trigonal GaAlNAs(11-20) surface (P3m1, No. 156), 3.6 Å thick film by PBEsol => computed band gap 2.24 eV
trigonal Sr-Mg-Bi compound SrMg2Bi2(11-20) surface (P-3m1, No. 164), 7.3 Å thick film by HSE06@PBE => computed band gap 0.98 eV
monoclinic Ta3Si5Ge (C2, No. 5) by PBEsol => computed band gap 0.00 eV
trigonal MgIn2HfO6 (magnesium indium hafnium oxide) (P-3m1, No. 164), (11-20) face, 5.2 Å thick film by HSE06@PBE => computed band gap 3.31 eV